Simulation summary

Q: What does DFT (PBEsol) give for tetragonal Ni<sub>2</sub>LaGeSb [P4/nmm] (remark: without LO-TO splitting)?
A: The highest zone-center phonon frequency is 255 cm⁻¹.

Task: estimate the r2SCAN+rVV10 result for orthorhombic NbMo<sub>2</sub>TiTe<sub>8</sub> [Pmm2].
Answer: density of states within about 0.4 eV of the Fermi level 0.582 states/eV per atom

Task: estimate the hybrid DFT (HSE06) result for rhombohedral Al<sub>2</sub>Ga<sub>3</sub>In<sub>2</sub>P<sub>7</sub> [R3m].
Answer: calculated widest gap near the Fermi level 1.889 eV and calculated gap between filled and empty levels 1.889 eV

Task: estimate the DFT (PBEsol) result for hexagonal Hg<sub>3</sub>Eu [P6<sub>3</sub>/mmc] (remark: not the ground state; doubtful).
Answer: density of states within about 0.2 eV of the Fermi level 1.016 states/eV per atom